{"compound": "Hg4SSeTe2", "space_group": "I-42m", "system": "+1.2% uniaxial strain along [110]", "method": "HSE06 hybrid DFT", "cell volume per atom [Å³/atom]": 31.6}
{"compound": "monoclinic ClI5Ir2P3Rh", "space_group": "Cm", "method": "HSE06+D3(BJ)", "computed band gap E_g [eV]": 0.77}
{"compound": "tetragonal HfSbY", "space_group": "P4/nmm", "method": "r2SCAN meta-GGA", "electrical resistivity at 300 K [micro-ohm cm]": 37.8}
{"compound": "tetragonal ordered Ba0.5Ca0.5Sr2InO", "space_group": "I4/mmm", "system": "[001]–[100] shear strain: +1.12%", "method": "r2SCAN meta-GGA", "mean nearest-neighbour distance [angstrom]": 2.782, "minimum first-shell coordination distance d_min of Sr [angstrom]": 2.585, "longest center-to-vertex distance in the Sr coordination polyhedron [angstrom]": 2.589}